Computed values

- C₆H₁₂Br₂N₄NiO₂ (P2₁/c): r2SCAN+rVV10 elastic constant (C11) 26.7 GPa, elastic constant (C12) 13.1 GPa, elastic constant (C13) 8.0 GPa, elastic constant (C22) 26.2 GPa, elastic constant (C23) 16.3 GPa, elastic constant (C33) 18.9 GPa
- Cd(C2H6OS)2(SCN)2 (P-1): r2SCAN+rVV10 elastic constant (C44) 8.4 GPa, elastic constant (C55) 6.7 GPa, elastic constant (C66) 5.2 GPa, elastic constant (C14) 1.2 GPa, elastic constant (C15) -7.3 GPa, elastic constant (C16) 2.7 GPa
- Mn3CoP4 (Pm): r2SCAN elastic constant (C44) 116 GPa, elastic constant (C55) 148 GPa, elastic constant (C66) 138 GPa, elastic constant (C15) 10.9 GPa, elastic constant (C25) 11.2 GPa, elastic constant (C35) 2.4 GPa
- Ti₂CoGe₂ (C2/m): r2SCAN elastic constant (C46) -1.0 GPa
- ScAg₃ (Pmmn): r2SCAN elastic constant (C11) 176 GPa, elastic constant (C12) 64.9 GPa, elastic constant (C13) 59.6 GPa, elastic constant (C22) 139 GPa, elastic constant (C23) 83.0 GPa, elastic constant (C33) 165 GPa
- BaCa₂PtO₅ (Immm): r2SCAN elastic constant (C44) 72.4 GPa, elastic constant (C55) 71.0 GPa, elastic constant (C66) 36.9 GPa
- Au₂SnTe₃ (Imm2): r2SCAN+rVV10 elastic constant (C11) 82.8 GPa, elastic constant (C12) 39.4 GPa, elastic constant (C13) 53.3 GPa, elastic constant (C22) 74.5 GPa, elastic constant (C23) 45.0 GPa, elastic constant (C33) 61.7 GPa
- Ni2Se3O8 (C2/c): r2SCAN+U elastic constant (C44) 31.2 GPa, elastic constant (C55) 39.7 GPa, elastic constant (C66) 18.7 GPa, elastic constant (C15) -2.0 GPa, elastic constant (C25) 1.9 GPa, elastic constant (C35) -13.2 GPa